Simulation summary

With r2SCAN+rVV10, we obtain for SrCaAu2Bi2 [P-3m1, trigonal] a strontium electric field gradient (Vzz) of 0.92 ×10²¹ V/m², a η of the EFG at Sr of 0.00, an absolute value of eQV_zz/h at the strontium nucleus of 6.78 MHz, a max. NQR freq. (Sr) of 1.13 MHz, a calcium electric field gradient (Vzz) of 0.31 ×10²¹ V/m² and a η of the EFG at Ca of 0.00.